Task: estimate the MACE-MPA-0 (machine-learned potential) result for ZnPtY₂O₆ [R3̄].
Answer: minimum optical phonon frequency ω_min at the Γ point (imaginary modes negative) 129.2 1/cm

Task: estimate the PET-OMat-S (machine-learned potential) result for Ni₂PdCo₃ [Amm2].
Answer: minimum optical phonon frequency ω_min at the Γ point (imaginary modes negative) 86.00 1/cm

Q: What does PBEsol give for RhCaAs [P4₂/mmc]?
A: The minimum optical phonon frequency ω_min at the Γ point (imaginary modes negative) is -110.8 1/cm and the extinction coefficient at 193 nm is 1.537.

Q: What does PBEsol give for Sn₃Ag₈ [C2/m]?
A: The minimum optical phonon frequency ω_min at the Γ point (imaginary modes negative) is 44.87 1/cm.